Computed values

- Ti2ZnZr3, (110) film, around 9 angstroms thick, outermost titanium swapped out for hafnium: PBEsol work function 4.1 eV